{"compound": "Al2TiLaO6", "space_group": "P-3m1, #164", "method": "GGA-PBEsol", "density of states within about 0.2 eV of the Fermi level [states/eV per atom]": 0.382, "spin polarisation near the Fermi level [%]": 96.80, "largest spin moment on one atom [μB]": 0.920}
{"compound": "Fe6CoMn", "space_group": "Pmm2, #25", "system": "under 16 GPa pressure", "method": "GGA-PBE", "density of states within about 0.2 eV of the Fermi level [states/eV per atom]": 1.184}
{"compound": "NiSe (nickel monoselenide)", "system": "atomically thin sheet", "method": "GGA-PBEsol", "density of states within about 0.2 eV of the Fermi level [states/eV per atom]": 1.284}
{"compound": "MoCrNb", "space_group": "P3m1, #156", "system": "in the unit cell of NbWMo", "method": "GGA-PBE", "density of states within about 0.2 eV of the Fermi level [states/eV per atom]": 0.652, "mean Fermi velocity [10⁵ m/s]": 5.886}
{"compound": "CrB-type CaSi", "space_group": "Cmcm", "system": "-3% uniaxial strain along [010]", "method": "GGA-PBEsol", "density of states within about 0.2 eV of the Fermi level [states/eV per atom]": 0.419, "mean Fermi velocity [10⁵ m/s]": 3.469, "energy relative to the unstrained cell [meV/atom]": 6.116, "uniaxial stress, positive in tension [GPa]": -3.131}
{"compound": "CoAl (cobalt monoaluminide)", "space_group": "R-3m, #166", "method": "GGA-PBEsol", "density of states within about 0.2 eV of the Fermi level [states/eV per atom]": 0.790, "mean Fermi velocity [10⁵ m/s]": 2.702, "spin polarisation near the Fermi level [%]": -44.70, "largest spin moment on one atom [μB]": 1.521}
{"compound": "PbSiBi2", "space_group": "R3m, #160", "method": "r2SCAN+rVV10", "density of states within about 0.2 eV of the Fermi level [states/eV per atom]": 0.482, "mean Fermi velocity [10⁵ m/s]": 6.552}
{"compound": "Mn3FePd3Ni", "space_group": "Imm2", "system": "+1.5% uniaxial strain along [100]", "method": "GGA-PBEsol", "remark": "not the ground state", "density of states within about 0.2 eV of the Fermi level [states/eV per atom]": 0.826, "spin polarisation near the Fermi level [%]": -62.19, "largest spin moment on one atom [μB]": 3.671, "energy relative to the unstrained cell [meV/atom]": 0.750, "uniaxial stress, positive in tension [GPa]": 1.419}
{"compound": "BiZnCa4", "space_group": "P4mm, #99", "method": "WC", "remark": "doubtful", "density of states within about 0.2 eV of the Fermi level [states/eV per atom]": 0.550}
{"compound": "Hg2SrAs2", "space_group": "P-3m1, #164", "method": "GGA-PBEsol", "density of states within about 0.2 eV of the Fermi level [states/eV per atom]": 0.080}
{"compound": "Li2TiTeO6", "space_group": "Pmm2", "method": "GGA-PBE", "density of states within about 0.2 eV of the Fermi level [states/eV per atom]": 0.067}
{"compound": "Cu6AlGe", "space_group": "Pmm2", "system": "+2% biaxial strain in the (100) plane", "method": "PBE+D3", "density of states within about 0.2 eV of the Fermi level [states/eV per atom]": 0.275}
{"compound": "Ge2Ga2Te5", "space_group": "P-3m1", "system": "+2.4% biaxial strain in the (0001) plane, other dimensions held", "method": "rev-vdW-DF2", "remark": "doubtful", "density of states within about 0.2 eV of the Fermi level [states/eV per atom]": 0.372, "energy relative to the unstrained cell [meV/atom]": 8.938}
{"compound": "antifluorite dicopper telluride", "method": "DFT-LDA", "remark": "doubtful", "density of states within about 0.2 eV of the Fermi level [states/eV per atom]": 0.065}
{"compound": "Co2W2Ta", "space_group": "I4/mmm, #139", "method": "PBE+SOC", "density of states within about 0.2 eV of the Fermi level [states/eV per atom]": 1.128}
{"compound": "Ge4AlInN2", "space_group": "P-6m2, #187", "method": "r²SCAN", "density of states within about 0.2 eV of the Fermi level [states/eV per atom]": 0.268}
{"compound": "TaYSe4", "space_group": "P-4m2, #115", "method": "GGA-PBEsol", "remark": "doubtful", "density of states within about 0.2 eV of the Fermi level [states/eV per atom]": 0.182}
{"compound": "AlZnMn2", "space_group": "P4/mmm, #123", "system": "sheared by +0.75% between the [110] and [001] axes", "method": "DFT-LDA", "density of states within about 0.2 eV of the Fermi level [states/eV per atom]": 0.745, "mean Fermi velocity [10⁵ m/s]": 3.523, "spin polarisation near the Fermi level [%]": -36.16, "largest spin moment on one atom [μB]": 2.343}
{"compound": "TiNbSi4", "space_group": "F222, #22", "system": "under 2.5 GPa pressure", "method": "SCAN", "density of states within about 0.2 eV of the Fermi level [states/eV per atom]": 0.241}
{"compound": "WP (tungsten monophosphide)", "space_group": "I41md, #109", "method": "GGA-PBEsol", "density of states within about 0.2 eV of the Fermi level [states/eV per atom]": 0.527, "mean Fermi velocity [10⁵ m/s]": 4.821}
{"compound": "SnVS3Se", "space_group": "P3m1, #156", "system": "uniaxially strained by -3.6% along [1-100]", "method": "MS2", "density of states within about 0.2 eV of the Fermi level [states/eV per atom]": 0.222, "spin polarisation near the Fermi level [%]": 55.32, "largest spin moment on one atom [μB]": 1.291}
{"compound": "ZrHfCo4Si4", "space_group": "C2/m, #12", "system": "uniaxially strained by +1.5% along [001]", "method": "DFT-LDA", "density of states within about 0.2 eV of the Fermi level [states/eV per atom]": 0.580}
{"compound": "ZrSiTe (zirconium silicon telluride)", "space_group": "P4/nmm, #129", "method": "PBE+SOC", "density of states within about 0.2 eV of the Fermi level [states/eV per atom]": 0.272}
{"compound": "PtSi", "space_group": "P63/mmc", "method": "GGA-PBEsol", "density of states within about 0.2 eV of the Fermi level [states/eV per atom]": 0.353, "mean Fermi velocity [10⁵ m/s]": 9.082, "energy relative to the Pnma structure [meV/atom]": 105.3}